[PET-OMAD-S (machine-learned potential)] rhombohedral V3Mo3Si2 in No. 148, superlattice period 2 + 2: K_0 = 220 GPa